{"formula": "rhombohedral Sc2Pd3Sn2(11-20)", "sg": "R3m", "case": "11.3 Å thin film", "xc": "HISS", "theoretical band gap [eV]": 0.00}
{"formula": "TiVRhGa", "sg": "F-43m", "case": "(110) surface, 10.8 Å film", "xc": "HSE", "theoretical band gap [eV]": 0.00}
{"formula": "orthorhombic BaPtZn3(010)", "sg": "Cmc2_1", "case": "18.0 Å thin film", "xc": "GGA-PBEsol", "theoretical band gap [eV]": 0.00}
{"formula": "BaAl2S2Se2", "sg": "Cccm", "xc": "LMBJ", "theoretical band gap [eV]": 4.38}